Simulation summary

When a single tungsten adatom at a close-packed step of Ir(100) is calculated with r2SCAN+rVV10 (remark: the adatom is metastable, as it's lower once it enters or rearranges the surface), the closest Ir contact distance at the base of the step is 2.45 Å, the net Bader charge at the bottom of the step is 1.04 e and the absolute value of the Hirshfeld magnetic moment at the step's foot is 0.00 μ_B.